Calculated properties

Q: What does SevenNet-0 (machine-learned potential) give for Ag2CuSn (space group Pm, monoclinic)?
A: The bulk elastic modulus is 83 GPa.

Q: What does GGA-PBEsol give for InGaO3 (space group R-3, rhombohedral) (uniaxial strain ∥ [0001]: +0.8%)?
A: The a is 5.223 Å, the cell parameter along the c axis is 14.19 Å, the theoretical density is 6.914 g/cm^3, the ⟨dNN⟩ is 1.988 Å, the minimum first-shell distance around Ga is 1.959 Å and the longest Ga–neighbour distance in the first coordination sphere is 2.069 Å.

Task: estimate the GGA-PBE result for HfNb5CN5 (space group P3m1, trigonal).
Answer: DOS within ~0.4 eV of EF 0.394 states/eV per atom

Q: What does GGA-PBEsol give for CoNi2Cu2 (space group R3m, rhombohedral)?
A: The heat of formation is 0.0 eV atom⁻¹.

Q: What does DFT-LDA give for CsAuF2 (space group R-3m, rhombohedral)?
A: The theoretical band-gap energy is 0.2 eV.

Q: What does GGA-PBE give for Y2CaSe4 (space group Fd-3m, cubic) (remark: doubtful: it includes the strain energy of another functional's geometry)?
A: The heat of formation is -1.9 eV atom⁻¹.

Q: What does GGA-PBEsol give for InScAl2O6 (space group I-42m, tetragonal) (remark: without LO-TO splitting)?
A: The highest Γ-point phonon frequency is 876 1/cm.

Task: estimate the GGA-PBE result for TaNb2N3 (space group C2/m, monoclinic).
Answer: theoretical band-gap energy 0.0 eV